{"compound": "La in place of Hf paired with a vacancy of O at the 180° domain wall on (110) in polar orthorhombic (Pca21) Hf0.5Zr0.5O2", "system": "with the tetragonal pattern reversed and the polar layers in register, cations ordered in planes that alternate along c, charge +1, defect at (0, 0, 0) and (0.25, -0.25, 0.25) of the non-polar parent's cell, 3-fold O site, one defect per 74 Å² of wall", "method": "r²SCAN+rVV10", "remark": "not checked against measurements; the defect changes its form as the wall passes; uncorrected for its images' field, which can attract the wall", "size of its energy difference between the two domains [eV]": 0.000}
{"compound": "N(O) substitutional point defect at the 180° domain wall with (010) wall plane in FE orthorhombic Pca2_1 Hf0.5Zr0.5O2", "system": "with the tetragonal pattern kept and the polar layers in register, cations ordered in planes that alternate along c, at -2% biaxial strain across the polar axis, charge -1, defect at (0.25, 0.75, 0.25) of the non-polar parent's cell, 3-fold O site, one defect per 53 Å² of wall", "method": "r²SCAN on r²SCAN+rVV10 geometries", "remark": "not checked against measurements; the periodic cell distorts the wall's potential step; uncorrected for its images' field, which can attract the wall", "size of its energy difference between the two domains [eV]": 0.055}
{"compound": "lanthanum replacing zirconium paired with a vacancy of oxygen at the 180-degree domain wall on (100) in polar orthorhombic (Pca21) ZrO2", "system": "with the tetragonal pattern reversed and the polar layers in register, charge +1, defect at (0, 0, 0) and (0.25, -0.25, -0.25) of the non-polar parent's cell, 3-fold O site, one defect per 51 Å² of wall", "method": "PBEsol on r²SCAN+rVV10 geometries", "remark": "not checked against measurements; uncorrected for its images' field, which can attract the wall", "size of its energy difference between the two domains [eV]": 0.112}
{"compound": "Y in place of Zr paired with a vacancy of O at the 180° domain wall on (010) in polar orthorhombic (Pca21) ZrO2", "system": "with the tetragonal pattern kept and the polar layers in register, charge +1, defect at (0, 0, 0) and (-0.25, -0.25, 0.25) of the non-polar parent's cell, 3-fold O site, one defect per 54 Å² of wall", "method": "LDA on r²SCAN+rVV10 geometries", "remark": "not checked against measurements; uncorrected for its images' field, which can attract the wall", "size of its energy difference between the two domains [eV]": 0.014}